Computed values

The (010) surface of Sr3As4 (space group Fdd2) (13.3 Å film) was studied in rev-vdW-DF2 (remark: doubtful: it includes the strain energy of another functional's geometry), where its surface energy equals 0.65 J/m².

Pb incorporated on the In sublattice (PbIn) in CuPt-ordered In$_{0.5}$Ga$_{0.5}$As (space group #160) (1/7 substitution) was studied in MACE-MPA-0+D3(BJ) (machine-learned potential), where its substitution energy E$_{sub}$ equals 1.05 eV.

Within HSE06 hybrid DFT, orthorhombic Hf1 O8 Ti2 W1 (space group #35) is found to have a highest spin moment of any atom of 0.500 μB.

triclinic Al3 As4 Ga2 In1 P2 (space group #1) was studied in MACE-MPA-0+D3(BJ) (machine-learned potential), where its bulk modulus B equals 83 GPa.

Within DFT (PBE), a (10$\bar{1}$0)-oriented hexagonal Li3 N1 surface (space group #191) (d$_{slab}$ = 18.8 Å) (remark: doubtful: the cell may not be fully relaxed) is found to have an ionization potential (IP) of 2.70 eV.

Within DFT (PBE), C incorporated on the As sublattice (CAs) (site 2 of 2) in trigonal As2 Ga3 Sb1 (space group #156) (with 25% carbon) is found to have a calculated HOMO-LUMO gap of 0.000 eV.

a (11$\bar{2}$0)-oriented rhombohedral C1 Hf1 N1 Ti1 surface (space group #160) (d$_{slab}$ = 7.9 Å) was studied in DFT (PBEsol) (remark: doubtful: it includes the strain energy of another functional's geometry), where its surface energy equals 3.38 J/m².

Within r2SCAN meta-GGA, a (10$\bar{1}$0)-oriented trigonal Al1 Ga5 N6 surface (space group #157) (d$_{slab}$ = 4.8 Å) is found to have a calculated E$_g$ of 1.72 eV.

Within DFT (PBEsol), a neutral O monovacancy (VO) (site 4 of 4) in monoclinic Li1 Ni1 O7 P2 (space group #5) (33 atoms per supercell) is found to have an electronic DOS in a window of about ±0.4 eV centered on the Fermi energy of 0.254 states/eV per atom, a spin polarization ratio near the Fermi energy of -35.09 %, a cell spin magnetic moment of 5.032 μB and a highest spin moment of any atom of 1.525 μB.

monoclinic Al1 B2 N3 (space group #8) was studied in AM05, where its calculated E$_g$ equals 2.67 eV.

D022 ZrAl$_3$ was studied in DFT (PBEsol), where its electronic DOS in a window of about ±0.2 eV centered on the Fermi energy equals 0.347 states/eV per atom and its average Fermi velocity equals 5.886 10⁵ m/s.

The (11-20) surface of CdHgSSe (space group P3m1) (8.6 Å film) was studied in vdW-DF-cx (remark: doubtful: it includes the strain energy of another functional's geometry), where its surface energy equals 0.35 J/m².

The (0001) surface of Li2AuP (space group P63/mmc) (11.7 Å film) was studied in DFT (PBE), where its electronic DOS in a window of about ±0.2 eV centered on the Fermi energy equals 0.082 states/eV per atom.

a (11$\bar{2}$0)-oriented rhombohedral Cl1 Li4 P1 surface (space group #166) (d$_{slab}$ = 6.3 Å) was studied in DFT (PBE), where its conduction band minimum below the vacuum level equals 2.75 eV.

Within DFT (PBEsol), GeSiC (space group P3m1) is found to have a formation energy from the elements of 0.37 eV atom⁻¹.

Within PBE+D3(BJ), Ag incorporated on the Li sublattice (AgLi) in hexagonal Hg1 Li1 Na1 (space group #187) (1/12 substitution) is found to have an electronic DOS in a window of about ±0.4 eV centered on the Fermi energy of 0.444 states/eV per atom.